crystal & symmetry & system & method & result \\
\hline
W2N & I4_1/amd & - & DFT (PBEsol) & average DOS within approximately ±0.2 eV of the Fermi level 0.567 states/eV per atom \\
Heusler LiAg2In & Fm-3m & - & DFT (r2SCAN) & average DOS within approximately ±0.2 eV of the Fermi level 0.265 states/eV per atom; average band velocity magnitude at EF 13.07 10⁵ m/s; Hill shear modulus 19.97 GPa; Hill-averaged Young's modulus 54.72 GPa; C11 77.95 GPa; C12 66.36 GPa \\
CoNiGeSi & P21 & +3.6% uniaxial strain along [010], other dimensions held & DFT (PBE) & average DOS within approximately ±0.2 eV of the Fermi level 0.507 states/eV per atom; strain energy 9.951 meV/atom; tension-positive uniaxial stress 6.823 GPa \\
LiAg2H6 & P321 & +1.5% biaxial strain in the (10-10) plane & DFT (PBEsol) & average DOS within approximately ±0.2 eV of the Fermi level 0.113 states/eV per atom; strain energy 0.823 meV/atom; direction-averaged in-plane stress σip (positive for tension) 1.277 GPa \\